{"compound": "amorphous InGaZnO4 cooled from the melt at 3 K/ps", "system": "O atom (bonded to 1 In, 1 Ga and 1 Zn; 2.55 Å from the defect) at an O vacancy (charge +2; the missing O was bonded to 2 In, 1 Ga and 1 Zn; nearest metals Zn at 2.0 Å, In at 2.4 Å, Ga at 2.6 Å, In at 2.8 Å and Zn at 3.2 Å)", "method": "LAK on r2SCAN geometries", "remark": "such values missed their lab check; a learned potential made the glass", "¹⁷O QCC (C_Q) [MHz]": 5.73}